cubic perovskite RbMgF3 in Pm-3m / GGA-PBEsol / change of the gap with temperature near 300 K at a fixed lattice -1.310 meV/K / electronic permittivity in PBEsol 2.3 / static permittivity in PBEsol 6.3 / mean energy of the polar phonons in PBEsol 51 meV
RbAuI2 in I-42m, #121 / GGA-PBEsol / change of the gap with temperature near 300 K at a fixed lattice -2.020 meV/K / electronic permittivity in PBEsol 4.4 / static permittivity in PBEsol 6.8 / mean energy of the polar phonons in PBEsol 9 meV
K2S in Fm-3m / GGA-PBEsol / change of the gap with temperature near 300 K at a fixed lattice -0.838 meV/K / electronic permittivity in PBEsol 3.2 / static permittivity in PBEsol 6.3 / mean energy of the polar phonons in PBEsol 28 meV